Calculated properties

A surface N atom (bonded to 5 Ti, and to Mo of the adsorbate; 0.1 Å below the adsorbate-free surface's top heavy atom) beside the adsorbed product of the step MoO2Cl* → MoO2* + Cl* (earlier: MoO2Cl2 dissociates at its bond to Cl) on clean TiN(100) (θ = 0.86 nm⁻²) was studied in r2SCAN+rVV10 (remark: the product may have lower forms), where its shortest bond length N-Ti equals 1.98 Å, its longest bond length N-Ti equals 2.26 Å and its bond length N-Mo (to the adsorbate) equals 1.90 Å.